Calculations on S on Si's site next to Te on Si's site in diamond cubic Si in Fd-3m (charge +2) with r2SCAN (remark: such values missed their lab check; one k-point can split like atoms by about 0.3 eV; the frozen core may make Si's shifts 10 to 20% too large) yield a ΔE_B(Si 2p) w.r.t. perfect bulk (initial-state approx., 1 atom, 5.2 Å from defect center) of 0.43 eV and a mean initial-state Si 2p binding energy shift of 2 atoms at 5.3 Å from the defect centre, relative to the pristine crystal of 0.43 eV.